{"formula": "NbRbTe₂", "sg": "P6₃/mmc", "xc": "DFT-PBE", "mean atomic volume [Å3/atom]": 29.9}